crystal & theory & remark & ΔE$_{rxn}$ (species adsorbed separately) [eV] \\
\hline
bond scission of adsorbed CH$_{2}$CF$_{2}$ that gives CHCF$_{2}$* and H* on iridium (100) & r2SCAN+rVV10//rev-vdW-DF2 & not checked against measurements & -0.33 \\
surface reaction TiCl$_{2}$_ads → TiCl_ads + Cl_ads on Ti$_{5}$Si$_{3}$(0001), Si/Ti termination & RPBE//rev-vdW-DF2 & this method puts whole depositions too far uphill; the program warned about an electronic state & -0.37 \\